Formula & Symmetry & System & Method & Remark & Result \\
\hline
ZrWN2 & P-6m2 & - & DFT (r2SCAN) & - & near-Fermi-level density of states (DOS, window half-width ≈ 0.4 eV) 0.379 states/eV per atom \\
Si$_{4}$GeC$_{3}$ & P$\bar{4}$3m & Si-site Sn (SnSi), site fraction 1/16 & rSCAN & doubtful & near-Fermi-level density of states (DOS, window half-width ≈ 0.4 eV) 0.093 states/eV per atom \\
FeCoPtNi & P2/m & Zn substituting for Fe, 25% Zn & DFT (PBEsol) & - & near-Fermi-level density of states (DOS, window half-width ≈ 0.4 eV) 0.988 states/eV per atom; degree of spin polarisation around E$_{F}$ -46.08 %; net spin magnetisation per cell 17.97 μ_B; largest on-site spin moment 2.831 μ_B \\
Al$_{11}$La$_{3}$ & C2/m & Al-site Ge (GeAl) (12-fold site), site fraction 1/22 & DFT-LDA & - & near-Fermi-level density of states (DOS, window half-width ≈ 0.4 eV) 0.385 states/eV per atom \\
Mo2P4TaW & Cm, No. 8 & neutral phosphorus-site vacancy (next to 3 Mo, 1 Ta and 2 W), periodic cell with 24 atoms & DFT (PBE) & - & near-Fermi-level density of states (DOS, window half-width ≈ 0.4 eV) 0.537 states/eV per atom \\
AlB2-type ZrB$_{2}$ & P6/mmm & - & DFT-LDA & - & near-Fermi-level density of states (DOS, window half-width ≈ 0.4 eV) 0.096 states/eV per atom \\
Ti$_{4}$TeS$_{3}$ & P$\bar{6}$m2 & Ti-site W (WTi) (3-fold site), 25% W doping & DFT (PBEsol) & - & near-Fermi-level density of states (DOS, window half-width ≈ 0.4 eV) 0.749 states/eV per atom \\
PtBiTe & P213 & W substituting for Bi, 25% W & r²SCAN+rVV10 & - & near-Fermi-level density of states (DOS, window half-width ≈ 0.4 eV) 0.623 states/eV per atom \\
Pd$_{4}$SiGe$_{3}$ & P2$_{1}$/m & Pd-site Au (AuPd) (site 2 of 4), 6.25% Au doping & DFT (r2SCAN) & - & near-Fermi-level density of states (DOS, window half-width ≈ 0.4 eV) 0.279 states/eV per atom \\
LaCu2Si2 & I4/mmm & Pd substituting for Cu, 25% Pd & DFT (PBE) & doubtful: the k-mesh, or the interpolation on it, may be too coarse & near-Fermi-level density of states (DOS, window half-width ≈ 0.4 eV) 0.356 states/eV per atom \\
Li7ZnSi4 & R-3m & far pair & DFT-LDA & - & near-Fermi-level density of states (DOS, window half-width ≈ 0.4 eV) 0.205 states/eV per atom \\
GeSi$_{7}$ & R3 & neutral Ge self-interstitial ($\mathrm{Ge_{i}}$), supercell size: 32 atoms & DFT (PBE) & - & near-Fermi-level density of states (DOS, window half-width ≈ 0.4 eV) 0.228 states/eV per atom \\
1T-PtSe2 & P-3m1 & P substituting for Se, 5.56% P & rev-vdW-DF2 & doubtful: the average over energy may be far from the value at the Fermi level itself, and can even change the other way & near-Fermi-level density of states (DOS, window half-width ≈ 0.4 eV) 0.286 states/eV per atom \\
PdTiGe & P31m & neutral Pd on the Ge site (PdGe) (next to 6 Pd and 3 Ti), supercell size: 27 atoms & DFT (PBE) & - & near-Fermi-level density of states (DOS, window half-width ≈ 0.4 eV) 0.689 states/eV per atom \\
Ir4In5Ga3 & P-43m & Ge substituting for Ga, 1 in 6 & vdW-DF-C09 & - & near-Fermi-level density of states (DOS, window half-width ≈ 0.4 eV) 0.464 states/eV per atom \\
cubic Laves phase Rh$_{2}$Sr & - & - & rVV10 & - & near-Fermi-level density of states (DOS, window half-width ≈ 0.4 eV) 1.218 states/eV per atom \\
PbTaS$_{2}$ & P6$_{3}$/mmc & Pb-site As (AsPb), site fraction 1/8 & MS2 & doubtful & near-Fermi-level density of states (DOS, window half-width ≈ 0.4 eV) 0.326 states/eV per atom \\
NiPtSi$_{2}$ & Pmn2$_{1}$ & Ni-site Fe (FeNi), 12.5% Fe doping & DFT-LDA & - & near-Fermi-level density of states (DOS, window half-width ≈ 0.4 eV) 0.300 states/eV per atom \\
Al$_{3}$InN$_{3}$P & Cm & - & DFT (r2SCAN) & - & near-Fermi-level density of states (DOS, window half-width ≈ 0.4 eV) 0.066 states/eV per atom \\
In$_{2}$Te$_{2}$S & Cm & In-site Sn (SnIn) (next to 1 S and 3 Te), site fraction 1/12 & DFT-LDA & - & near-Fermi-level density of states (DOS, window half-width ≈ 0.4 eV) 0.221 states/eV per atom \\
TiN & Immm & under +1% of biaxial strain in the (110) plane & DFT-LDA & - & near-Fermi-level density of states (DOS, window half-width ≈ 0.4 eV) 0.415 states/eV per atom \\
La$_{2}$C$_{2}$IBr & - & two-dimensional crystal & optB86b-vdW & - & near-Fermi-level density of states (DOS, window half-width ≈ 0.4 eV) 0.291 states/eV per atom \\
cubic Laves phase Pd$_{2}$Ca & - & Pd-site Cd (CdPd), site fraction 1/16 & DFT (PBEsol) & - & near-Fermi-level density of states (DOS, window half-width ≈ 0.4 eV) 0.487 states/eV per atom \\
Al4HfZrC5 & R3m & neutral C vacancy (site 5 of 5), 33-atom cell & DFT (PBEsol) & - & near-Fermi-level density of states (DOS, window half-width ≈ 0.4 eV) 0.083 states/eV per atom \\